rev-vdW-DF2 gives Pt (space group Fm-3m) (-1.5% biaxial strain in the (001) plane, other dimensions held) a density of states within about 0.2 eV of the Fermi level of 1.764 states/eV per atom, a mean Fermi velocity of 4.323 10⁵ m/s, an energy relative to the unstrained cell of 11.96 meV/atom and a mean in-plane stress, positive in tension of -9.220 GPa.